Simulation summary

| crystal | system | functional | remark | intensity-weighted mean harmonic frequency [cm-1] |
|---|---|---|---|---|
| α-cristobalite SiO2(101) with 4.9 single silanols per nm² | band of the Si-O stretch of OH bonded to Si (mixed with the bend of OH bonded to Si; motion of the slab's own bonds; 5 modes per cell) at the reacting site before the step O-H* + Ru(EtCp)(dmpd) → O-Ru(EtCp)* + Hdmpd (dmpd = 2,4-dimethylpentadienyl), 1.6 nm² cell | GGA-PBEsol | such values missed their lab check in r2SCAN+rVV10 | 905 |